Computed values

Formula  System  Method  Remark  Initial-state oxygen 1s core-electron binding energy minus its mean value in the film without defects [eV]  O 1s binding energy shift without final-state effects, relative to the same atom in the absence of the defect [eV]
amorphous oxide with a metal composition of In:Ga:Zn = 3:1:1  O atom (bonded to 2 In and 2 Zn; to 2 In and 1 Zn without the defect; 3.56 Å from the defect) at an O vacancy (charge 0; the missing O was bonded to 2 In and 1 Zn; nearest metals In at 1.7 Å, Zn at 1.8 Å, In at 1.9 Å, In at 3.3 Å and Zn at 3.3 Å)  r²SCAN  not checked against measurements; a learned potential made the glass; it may ionize in a larger cell; includes a lasting rearrangement of the glass; with the core hole its sign may differ  0.10  0.28
amorphous InGaZnO4 of low density (4.75 g/cm³)  O atom (bonded to 1 In and 2 Ga; 3.79 Å from the defect) at interstitial H (charge -1; as H on metal; nearest metals Zn at 1.7 Å, In at 2.2 Å, In at 2.2 Å, Ga at 2.9 Å and In at 3.3 Å)  r²SCAN  not checked against measurements; a learned potential made the glass; usually not the lowest form at this charge; includes a lasting rearrangement of the glass; without the cell's charged background, about 0.2 eV higher per unit of positive charge; with the core hole its sign may differ  -0.13  -0.07